First-principles data

* Sr2Pt2Al3 [C2/m], (100) surface, 9.7 Å film: SOGGA vacuum work function 3.00 eV
* La<sub>6</sub>SbTe<sub>3</sub>S<sub>2</sub>(010) slab [No. 12], film thickness 13.0 Å: r²SCAN vacuum work function 2.33 eV
* Sc6Zr2O [C2/m], (100) surface, 17.4 Å film: PBEsol vacuum work function 3.40 eV
* AgSn<sub>2</sub>Bi(001) slab [No. 63], film thickness 4.3 Å: GAM vacuum work function 4.23 eV
* ZrSnS<sub>2</sub>Se<sub>2</sub>, isolated sheet, in-plane strain ε<sub>xx</sub> = ε<sub>yy</sub> = -0.5%: PBEsol (remark: doubtful) vacuum work function 6.05 eV
* MgRuO<sub>4</sub>, (001) slab, around 10 Å in thickness, indices relative to the ordered structure's axes, outermost O exchanged for S: r²SCAN (remark: doubtful) vacuum work function 5.80 eV
* AuBi<sub>2</sub>Sb(10-10) slab [No. 166], film thickness 11.2 Å: LDA vacuum work function 4.47 eV
* ordered In<sub>0.6</sub>Al<sub>0.4</sub>Sb(100) slab [No. 119], film thickness 6.8 Å: PBEsol (remark: doubtful) vacuum work function 4.65 eV
* Ru3PtGa4 [R-3m], (10-10) surface, 3.7 Å film: vdW-DF2 vacuum work function 4.59 eV
* Sn5S6Se4, Cl substituting for S (site 2 of 3) in a sheet, 1 in 12: r2SCAN+rVV10 (remark: doubtful) vacuum work function 5.11 eV
* CaAuZn<sub>3</sub>(100) slab [No. 107], film thickness 6.1 Å: PBEsol vacuum work function 3.55 eV
* Au<sub>4</sub>Si(100) slab [No. 20], film thickness 11.7 Å: LDA vacuum work function 4.75 eV